nonpolar o-phase (Pbcn) HfO<sub>2</sub> (110) film with 4 layers of metal ions and vacuum on both sides, indexed on a 4.9 × 5.7 × 5.2 Å cell, with 3 H2O taken up on each face per 39 Å² cell | one-shot HSE06 on r2SCAN+rVV10 orbitals and geometries (remark: the same calculation in r2SCAN+rVV10 missed its lab check) | surface energy (mean of both faces, relative to the crystal and free H2O at 0 K): -0.2 J m⁻² | mean H<sub>2</sub>O uptake energy per molecule, relative to the adsorbate-free film (negative if downhill): -1.395 eV
a free-standing (111) film of 5 cation layers cut from polar orthorhombic (Pca21) Hf0.5Zr0.5O2, polar axis c, Hf and Zr in alternate planes, with 1 × (OH⁻ added on the positive face and H⁺ added on the negative face) per 45 Å² cell | LDA on r2SCAN+rVV10 geometries (remark: not checked against measurements) | surface energy (mean of both faces, relative to the crystal and free H2O at 0 K): 1.1 J m⁻² | energy with respect to the bulk monoclinic (P21/c) phase and isolated H<sub>2</sub>O at 0 K: 364.6 meV per cation | bulk energy of the parent phase with respect to monoclinic P21/c bulk: 43.3 meV per cation | ΔE<sub>rxn</sub> per pair of charges added to the faces (clean-slab reference, H<sub>2</sub>O consumed, exothermic if negative): -2.585 eV
antipolar o-ZrO<sub>2</sub> (100) film (Pbca, freestanding, 6 cation layers thick), indexed on a 10.1 × 5.3 × 5.1 Å cell, with 2 × (O replaced by 2 F) on each face per 27 Å² cell | r2SCAN+rVV10 (remark: not checked against measurements) | surface energy (mean of both faces, relative to the crystal and free HF and H2O at 0 K): -1.0 J m⁻² | formation energy relative to bulk monoclinic P21/c and gas-phase HF and H<sub>2</sub>O at 0 K: -267.1 meV per cation | bulk energy of the parent phase with respect to monoclinic P21/c bulk: 21.0 meV per cation | ΔE<sub>rxn</sub> per O exchanged for 2 F (clean-slab reference, HF consumed, H<sub>2</sub>O formed, negative if favored): -2.633 eV | abs(E<sub>vac</sub>(top face) − E<sub>vac</sub>(bottom face)): 0.00 eV | ionisation potential shift relative to the clean slab (measured from the bulk valence band maximum, averaged over the two faces): 0.32 eV